DFT results

With r2SCAN, we obtain for an O vacancy near the interface of a nitrided SiO2 film on Si(001) (d = 5.4 Å from interface 1 into a-SiO2, local coordination 2 × Si) (remark: one site in one model; shallow levels aren't counted) a charge state stable for all Fermi levels in the Si band gap of 0.00 e.

Calculations on a Si dangling bond (backed by two N and one O) with an added SH near the Si4O5N2/Si(001) interface (distance from interface 1 into the amorphous Si4O5N2: 4.1 Å) with HSE06 (remark: one site in one model; shallow levels aren't counted; a lower structure may be missing) yield a charge state stable for all Fermi levels in the Si band gap of 0.00 e.

With HSE06, we obtain for Zr on Si's site near the interface of Hf0.5Zr0.5O2/SiO2 on Si(001) (2.5 Å into the amorphous SiO2 from interface 4, the lower (001) face of Si against SiO2, at a site bonded to 4 O) (remark: one site in one model; shallow levels aren't counted) a charge state stable for all Fermi levels in the Si band gap of 0.00 e.

With HISS, we obtain for a regular Hf atom (as a self-trapping site) near the interface of HfO2/SiO2 on Si(001) (located 2.8 Å into the amorphous HfO2 film from interface 3, the second SiO2/HfO2 interface, bonded to 5 O atoms) (remark: one site in one model; shallow levels aren't counted) a charge state stable for all Fermi levels in the Si band gap of 0.00 e.

Calculations on interstitial O in the HfO2/Si(001) interface region (0.6 Å into the Si from interface 2, the lower (001) face of Si against HfO2, bonded to 2 Si at charge 0, bonded to 1 Hf + 1 Si at charge -2) with HSE06 (remark: one site in one model; shallow levels aren't counted) yield a charge state stable for all Fermi levels in the Si band gap of 0.00 e.